{"formula": "RuCl2(CO)3 adsorbed on the Ru(0001) surface precovered with 12.6 × 10^14 Si atoms/cm²", "case": "1.59 nm² cell", "xc": "optB88-vdW//rev-vdW-DF2", "remark": "the same calculation in rev-vdW-DF2 missed its lab check on clean surfaces; the surface itself rearranges; an adsorbed state may be short-lived; it may split as it lands; the layer has a lower arrangement that the search missed; the search may have missed a lower arrangement of the layer; the clean surface's cell may differ in width", "weakening of adsorption relative to the clean surface (positive if weaker) [eV]": 1.62}